Simulation summary

With r²SCAN+rVV10, we obtain for rubidium barium iodide (Rb2Ba3I8) (space group C2/m) a calculated band gap of 4.38 eV. With PBEsol, we obtain for the (11-21) surface of C40 TiSi2 (space group P6222) a surface energy of 1.94 J/m². With r2SCAN, we obtain for the (310) surface plane of antiperovskite InMn3N a surface energy of 1.17 J/m². Calculations on the (20-21) surface plane of C14 Al2Zr (space group P63/mmc) with r2SCAN yield a surface energy of 1.75 J/m². Calculations on the P interstitial (P_i) in SmCsSiS4 (space group P212121) with r²SCAN+rVV10 (remark: with one S atom pushed out of its site) yield a volume that one added P atom takes up of 32.0 Å³. With r2SCAN, we obtain for thallium silver telluride (Tl3AgTe2) (space group P21/c) an electronic permittivity by r2SCAN of 15.65. With r²SCAN+U, we obtain for Magnéli phase V9O17 (remark: the magnetic order is undecided) a largest atomic moment of 1.36 μB, a magnetisation of 0.49 T and a lead of parallel spins over the best other order of 3 meV per magnetic atom. Calculations on titanium germanide (Ti2Ge) (space group P-62m) with r²SCAN+rVV10 yield a density of 5.78 g/cm³, an energy above competing phases of -4 meV/atom, a cohesive energy of 5.32 eV/atom and a states at Fermi level of 0.53 per eV per atom. With r2SCAN, we obtain for the (101) surface plane of Ni2Pd intermetallic (space group Immm) a work function of 4.77 eV. Calculations on scandium bismuth oxide (Sc4Bi2O) (space group I4/mmm) with r²SCAN+rVV10 yield an energy to sulfide it with H2S of -0.01 eV per H₂S. Calculations on silver magnesium gallium selenide (AgMgGaSe3) (space group C2221) with HSE06 yield a volume of 25.5 Å³ per atom. Calculations on strontium holmium iridium oxide (Sr24HoIr7O48) (space group P-1) with r2SCAN yield a density of 6.36 g/cm³, an energy above competing phases of 31 meV/atom and a states at Fermi level of 0.16 per eV per atom. Calculations on the (20-3) surface of La5Te7 (space group C2/m) with r²SCAN+rVV10 yield a work function of 3.97 eV. Calculations on the (11-1) surface plane of Rh4Al13 intermetallic (space group C2/m) with r2SCAN yield a surface energy of 1.27 J/m². Calculations on Hf-site Ir (Ir_Hf) in scandium hafnium oxide (Sc4Hf3O12) (space group P-1) with r²SCAN, against HSE06's band edges yield a defect's donor level, below the conduction-band bottom of 3.75 eV, a defect's acceptor level, above the valence-band top of 2.97 eV and a defect's deepest level, from the nearer band edge of 2.97 eV. With r2SCAN, we obtain for a single silver impurity atom in molybdenum carbide (Mo5C2) (space group C2/c) a heat of solution of Ag of 2.03 eV, a heat of solution of Ag at saturation of 2.03 eV and a change of volume by one atom of Ag of 2.5 Å³.